First-principles data

trigonal InGaAlP₃ in P3m1, No. 156 / PET-MAD-S 1.6 (machine-learned potential) / GH 40.01 GPa / Young's modulus (Voigt–Reuss–Hill average) 101.6 GPa / c11 133.7 GPa / c12 46.15 GPa / c13 38.25 GPa / c33 149.1 GPa
orthorhombic SnSiO₄ in Cmmm, No. 65, +0.5% biaxial strain in the (010) plane / PBE / volume per atom 10 A^3/atom
monoclinic Ga₃Al₃N₄P₂ in Cm, No. 8, -1.2% biaxial strain in the (001) plane / PBEsol / largest Al–ligand distance in the first coordination shell 1.987 Å / out-of-plane strain normal to (001) 1.004 %
La2Lu2N3F3 in Pm, +2% biaxial strain in the (001) plane, other dimensions held / PBEsol / theoretical E_gap 1.2 eV